{"formula": "a-InGaZnO (In:Ga:Zn = 2:3:1)", "case": "O atom (bonded to 1 In, 1 Ga and 2 Zn; to 1 In, 1 Ga and 1 Zn without the defect; 3.96 Å from the defect) at interstitial H (charge +1; as a hydroxyl; nearest metals Ga at 2.3 Å, In at 2.6 Å, In at 2.7 Å, In at 2.9 Å and In at 2.9 Å)", "xc": "r2SCAN", "remark": "such values missed their lab check; a learned potential made the glass", "oxygen-17 quadrupolar coupling C_Q [MHz]": -2.37, "η_Q": 0.89}
{"formula": "amorphous In-Zn oxide (In:Zn = 1:5)", "case": "O atom (bonded to 1 In and 3 Zn; 3.82 Å from the defect) at an O vacancy (charge +2; the missing O was bonded to 4 Zn; nearest metals Zn at 1.9 Å, Zn at 2.0 Å, Zn at 2.1 Å, Zn at 2.9 Å and Zn at 3.3 Å)", "xc": "r2SCAN", "remark": "such values missed their lab check; a learned potential made the glass", "oxygen-17 quadrupolar coupling C_Q [MHz]": 2.76, "η_Q": 0.61}
{"formula": "amorphous Ga-Zn oxide (Ga:Zn = 2:1)", "case": "O atom (bonded to 2 Ga; 2.53 Å from the defect) at an O vacancy (charge 0; the missing O was bonded to 2 Ga and 1 Zn; nearest metals Ga at 1.2 Å, Ga at 1.5 Å, Zn at 2.7 Å, Ga at 3.5 Å and Zn at 3.6 Å)", "xc": "r2SCAN", "remark": "such values missed their lab check; a learned potential made the glass; includes a lasting rearrangement of the glass; the sign means little, as η is near 1", "oxygen-17 quadrupolar coupling C_Q [MHz]": -4.91, "η_Q": 0.95}
{"formula": "amorphous Ga-Zn oxide (Ga:Zn = 1:2)", "case": "O atom (bonded to 2 Ga and 1 Zn; 2.67 Å from the defect) at interstitial H (charge -1; as a hydroxyl; nearest metals Ga at 2.4 Å, Ga at 2.6 Å, Zn at 2.6 Å, Zn at 2.8 Å and Zn at 3.0 Å)", "xc": "r2SCAN", "remark": "such values missed their lab check; a learned potential made the glass; metals trap two of the electrons, and in HSE06 such forms are almost never as stable as charge +1; the sign means little, as η is near 1", "oxygen-17 quadrupolar coupling C_Q [MHz]": 4.94, "η_Q": 0.99}
{"formula": "a-InGaZnO (In:Ga:Zn = 1:3:2)", "case": "O atom (neighbours Ga at 1.85 Å (which has 4 O), Ga at 1.89 Å (4 O), Ga at 1.98 Å (5 O), In at 2.49 Å (6 O); 2.43 Å from the defect) at an O vacancy (charge +2; the missing O was bonded to 1 In, 2 Ga and 1 Zn; nearest metals In at 2.0 Å, Ga at 2.3 Å, Zn at 2.4 Å, Ga at 2.4 Å and In at 2.7 Å)", "xc": "HSE06 on r2SCAN geometries", "remark": "such values missed their lab check; a learned potential made the glass; includes a lasting rearrangement of the glass", "oxygen-17 quadrupolar coupling C_Q [MHz]": 3.81, "η_Q": 0.29}
{"formula": "In2O3 (amorphous)", "case": "O atom (bonded to 3 In; 2.82 Å from the defect) at an O vacancy (charge +2; the missing O was bonded to 4 In; nearest metals In at 2.2 Å, In at 2.6 Å, In at 2.7 Å, In at 2.8 Å and In at 3.6 Å)", "xc": "LAK on r2SCAN geometries", "remark": "such values missed their lab check; a learned potential made the glass; includes a lasting rearrangement of the glass", "oxygen-17 quadrupolar coupling C_Q [MHz]": 6.11}
{"formula": "a-InGaZnO (In:Ga:Zn = 2:1:3)", "case": "O atom (bonded to 2 In and 1 Ga; 3.06 Å from the defect) at an O vacancy holding one H (charge -1; as H on metal; the missing O was bonded to 2 In and 2 Zn; nearest metals In at 2.2 Å, In at 2.3 Å, Zn at 2.4 Å, Ga at 2.9 Å and Zn at 3.0 Å)", "xc": "r2SCAN", "remark": "such values missed their lab check; a learned potential made the glass; it may ionize in a larger cell; metals trap two of the electrons, and in HSE06 such forms are almost never as stable as charge +1", "oxygen-17 quadrupolar coupling C_Q [MHz]": 4.41, "η_Q": 0.36}
{"formula": "amorphous In-Ga-Zn oxide (In:Ga:Zn = 2:1:2)", "case": "O atom (bonded to 2 In and 1 Ga; 2.74 Å from the defect) at an O vacancy holding two H (charge 0; as two H on metals; the missing O was bonded to 3 In and 1 Zn; nearest metals In at 2.0 Å, Zn at 2.1 Å, In at 2.2 Å, In at 2.3 Å and Zn at 3.6 Å)", "xc": "HSE06 on r2SCAN geometries", "remark": "such values missed their lab check; a learned potential made the glass", "oxygen-17 quadrupolar coupling C_Q [MHz]": 3.66}
{"formula": "amorphous In-Ga mixed oxide with a molar In-to-Ga ratio of 2:1", "case": "O atom (bonded to 4 In; 3.98 Å from the defect) at interstitial H (charge -1; as a hydroxyl; nearest metals In at 2.5 Å, In at 2.7 Å, In at 2.7 Å, In at 2.7 Å and In at 2.8 Å)", "xc": "LAK on r2SCAN geometries", "remark": "such values missed their lab check; a learned potential made the glass; metals trap two of the electrons, and in HSE06 such forms are almost never as stable as charge +1; includes a lasting rearrangement of the glass", "oxygen-17 quadrupolar coupling C_Q [MHz]": 2.00}
{"formula": "InGaZnO4 (amorphous)", "case": "O atom (neighbours Zn at 1.95 Å (which has 4 O), Ga at 1.95 Å (4 O), Zn at 1.97 Å (4 O), Ga at 2.03 Å (4 O); 2.38 Å from the defect) at an O vacancy holding one H (charge -1; as H on metal; the missing O was bonded to 2 Ga and 1 Zn; nearest metals Ga at 1.4 Å, Zn at 1.9 Å, Ga at 2.3 Å, Ga at 3.0 Å and Zn at 3.4 Å)", "xc": "HSE06 on r2SCAN geometries", "remark": "such values missed their lab check; a learned potential made the glass; it may ionize in a larger cell; metals trap two of the electrons, and in HSE06 such forms are almost never as stable as charge +1", "oxygen-17 quadrupolar coupling C_Q [MHz]": 2.35, "η_Q": 0.52}
{"formula": "amorphous In-Ga mixed oxide with a molar In-to-Ga ratio of 3:1", "case": "O atom (bonded to 4 In; 2.79 Å from the defect) at an O vacancy with one H 2.3 Å away (charge -1; as H on metal; the missing O was bonded to 3 In; the metals nearest to the vacant site are In at 1.3 Å, In at 2.0 Å, In at 2.5 Å, In at 3.7 Å and In at 3.8 Å)", "xc": "r2SCAN", "remark": "such values missed their lab check; a learned potential made the glass; the structure isn't a minimum in HSE06; it may ionize in a larger cell; metals trap two of the electrons, and in HSE06 such forms are almost never as stable as charge +1", "oxygen-17 quadrupolar coupling C_Q [MHz]": -3.39, "η_Q": 0.54}
{"formula": "a-InGaZnO (In:Ga:Zn = 1:3:6)", "case": "O atom (bonded to 1 Ga and 3 Zn; 3.14 Å from the defect) at interstitial H (charge -1; as H on metal; nearest metals Zn at 1.6 Å, Zn at 1.8 Å, Zn at 2.6 Å, Ga at 2.9 Å and Ga at 3.4 Å)", "xc": "LAK on r2SCAN geometries", "remark": "such values missed their lab check; a learned potential made the glass; usually not the lowest form at this charge; includes a lasting rearrangement of the glass", "oxygen-17 quadrupolar coupling C_Q [MHz]": -2.79}
{"formula": "amorphous Ga-Zn mixed oxide with a molar Ga-to-Zn ratio of 1:1", "case": "O atom (bonded to 3 Ga; 2.21 Å from the defect) at an O vacancy holding one H (charge +1; as H on metal; the missing O was bonded to 2 Ga and 1 Zn; nearest metals Ga at 1.5 Å, Ga at 2.1 Å, Zn at 2.3 Å, Ga at 3.3 Å and Ga at 3.4 Å)", "xc": "LAK on r2SCAN geometries", "remark": "such values missed their lab check; a learned potential made the glass", "oxygen-17 quadrupolar coupling C_Q [MHz]": 6.10}
{"formula": "amorphous In-Zn mixed oxide with a molar In-to-Zn ratio of 1:1", "case": "O atom (bonded to 4 In at 2.13 to 2.32 Å), defect-free, quenched sample 7", "xc": "LAK on r2SCAN geometries", "remark": "such values missed their lab check; a learned potential made the glass", "oxygen-17 quadrupolar coupling C_Q [MHz]": -2.97}
{"formula": "a-InGaZnO (In:Ga:Zn = 3:2:1)", "case": "O atom (bonded to 4 In at 2.14 to 2.23 Å), defect-free, quenched sample 3", "xc": "LAK on r2SCAN geometries", "remark": "such values missed their lab check; a learned potential made the glass", "oxygen-17 quadrupolar coupling C_Q [MHz]": -1.45}
{"formula": "amorphous In-Ga mixed oxide with a molar In-to-Ga ratio of 1:5", "case": "O atom (bonded to 3 Ga at 1.88 to 1.92 Å), defect-free, quenched sample 4", "xc": "LAK on r2SCAN geometries", "remark": "such values missed their lab check; a learned potential made the glass", "oxygen-17 quadrupolar coupling C_Q [MHz]": 5.05}
{"formula": "amorphous In-Zn mixed oxide with a molar In-to-Zn ratio of 2:1", "case": "O atom (bonded to 3 In and 1 Zn at 2.13 to 2.23 Å), defect-free, quenched sample 8", "xc": "LAK on r2SCAN geometries", "remark": "such values missed their lab check; a learned potential made the glass", "oxygen-17 quadrupolar coupling C_Q [MHz]": -1.56}
{"formula": "amorphous In-Ga mixed oxide with a molar In-to-Ga ratio of 1:2", "case": "O atom (bonded to 1 In and 2 Ga; 3.52 Å from the defect) at an O vacancy holding one H (charge -1; as H on metal; the missing O was bonded to 3 Ga; nearest metals Ga at 2.0 Å, Ga at 2.0 Å, Ga at 2.6 Å, In at 3.2 Å and Ga at 3.3 Å)", "xc": "LAK on r2SCAN geometries", "remark": "such values missed their lab check; a learned potential made the glass; metals trap two of the electrons, and in HSE06 such forms are almost never as stable as charge +1", "oxygen-17 quadrupolar coupling C_Q [MHz]": 5.68}
{"formula": "amorphous In-Ga-Zn oxide (In:Ga:Zn = 3:1:1)", "case": "O atom (bonded to 4 In at 2.13 to 2.35 Å), defect-free, quenched sample 8", "xc": "r2SCAN with semicore states", "remark": "such values missed their lab check; a learned potential made the glass", "oxygen-17 quadrupolar coupling C_Q [MHz]": 2.61}
{"formula": "amorphous Ga-Zn mixed oxide with a molar Ga-to-Zn ratio of 5:1", "case": "O atom (bonded to 1 Ga and 2 Zn; 3.92 Å from the defect) at interstitial H (charge +1; as a hydroxyl; nearest metals Ga at 2.3 Å, Zn at 2.3 Å, Ga at 2.6 Å, Ga at 2.7 Å and Ga at 2.8 Å)", "xc": "HSE06 on r2SCAN geometries", "remark": "such values missed their lab check; a learned potential made the glass; includes a lasting rearrangement of the glass", "oxygen-17 quadrupolar coupling C_Q [MHz]": 5.54}
{"formula": "Ga2O3 (amorphous)", "case": "O atom (bonded to 3 Ga; 2.73 Å from the defect) at an O vacancy (charge 0; the missing O was bonded to 3 Ga; nearest metals Ga at 1.6 Å, Ga at 1.6 Å, Ga at 2.7 Å, Ga at 3.1 Å and Ga at 3.6 Å)", "xc": "r2SCAN", "remark": "such values missed their lab check; a learned potential made the glass", "oxygen-17 quadrupolar coupling C_Q [MHz]": 6.17, "η_Q": 0.46}
{"formula": "amorphous In-Zn mixed oxide with a molar In-to-Zn ratio of 1:2", "case": "O atom (bonded to 1 In and 3 Zn; 2.41 Å from the defect) at an O vacancy holding two H (charge 0; as two H on metals; the missing O was bonded to 1 In and 3 Zn; nearest metals Zn at 1.8 Å, In at 1.8 Å, Zn at 2.2 Å, Zn at 2.7 Å and In at 3.2 Å)", "xc": "HSE06 on r2SCAN geometries", "remark": "such values missed their lab check; a learned potential made the glass", "oxygen-17 quadrupolar coupling C_Q [MHz]": -2.13}
{"formula": "a-InGaZnO (In:Ga:Zn = 4:1:1)", "case": "O atom (bonded to 3 In and 1 Zn; 3.84 Å from the defect) at interstitial H (charge +1; as a hydroxyl; nearest metals In at 2.5 Å, Zn at 2.5 Å, In at 2.6 Å, In at 2.8 Å and In at 3.0 Å)", "xc": "LAK on r2SCAN geometries", "remark": "such values missed their lab check; a learned potential made the glass; the sign means little, as η is near 1", "oxygen-17 quadrupolar coupling C_Q [MHz]": 2.25}
{"formula": "amorphous In-Ga mixed oxide with a molar In-to-Ga ratio of 1:1", "case": "O atom (bonded to 1 In and 2 Ga; 3.18 Å from the defect) at an O vacancy holding two H (charge +2; as one H on metal and a hydroxyl; the missing O was bonded to 3 Ga; nearest metals Ga at 1.9 Å, Ga at 2.0 Å, Ga at 2.4 Å, In at 3.3 Å and Ga at 3.3 Å)", "xc": "LAK on r2SCAN geometries", "remark": "such values missed their lab check; a learned potential made the glass", "oxygen-17 quadrupolar coupling C_Q [MHz]": 5.20}
{"formula": "a-InGaZnO (In:Ga:Zn = 1:2:1)", "case": "O atom (bonded to 2 Ga and 1 Zn; 3.60 Å from the defect) at an O vacancy holding one H (charge -1; as H on metal; the missing O was bonded to 1 In, 1 Ga and 1 Zn; nearest metals Ga at 1.8 Å, Zn at 2.1 Å, In at 2.6 Å, Zn at 3.0 Å and Ga at 3.2 Å)", "xc": "LAK on r2SCAN geometries", "remark": "such values missed their lab check; a learned potential made the glass; it may ionize in a larger cell; metals trap two of the electrons, and in HSE06 such forms are almost never as stable as charge +1", "oxygen-17 quadrupolar coupling C_Q [MHz]": 5.11}
{"formula": "a-InGaZnO (In:Ga:Zn = 10:1:1)", "case": "O atom (bonded to 4 In; 2.83 Å from the defect) at interstitial H (charge +1; as a hydroxyl; nearest metals In at 2.7 Å, In at 2.7 Å, In at 2.9 Å, Zn at 3.1 Å and In at 3.1 Å)", "xc": "LAK on r2SCAN geometries", "remark": "such values missed their lab check; a learned potential made the glass", "oxygen-17 quadrupolar coupling C_Q [MHz]": -1.51}
{"formula": "a-InGaZnO (In:Ga:Zn = 1:4:1)", "case": "O atom (bonded to 1 In and 2 Ga; 3.86 Å from the defect) at interstitial H (charge -1; as H on metal; nearest metals Ga at 1.8 Å, In at 1.9 Å, Ga at 2.8 Å, Ga at 3.0 Å and Zn at 3.2 Å)", "xc": "HSE06 on r2SCAN geometries", "remark": "such values missed their lab check; a learned potential made the glass; usually not the lowest form at this charge", "oxygen-17 quadrupolar coupling C_Q [MHz]": 6.53}
{"formula": "amorphous In-Zn mixed oxide with a molar In-to-Zn ratio of 5:1", "case": "O atom (of a hydroxyl; neighbours Zn at 2.02 Å (which has 4 O), In at 2.18 Å (6 O), In at 2.37 Å (6 O); H at 0.992 Å; 0.99 Å from the defect) at interstitial H (charge +1; as a hydroxyl; nearest metals Zn at 2.4 Å, In at 2.6 Å, In at 2.7 Å, In at 3.0 Å and In at 3.1 Å)", "xc": "LAK on r2SCAN geometries", "remark": "such values missed their lab check; a learned potential made the glass", "oxygen-17 quadrupolar coupling C_Q [MHz]": -4.86, "η_Q": 0.46}